First-principles data

HSE06+D3 gives InS4Sb (space group P2/m) (-1.5% strain applied along the [010] axis) a distance from In to its farthest first-shell neighbor of 2.650 Å and an average lateral strain of 0.372 %.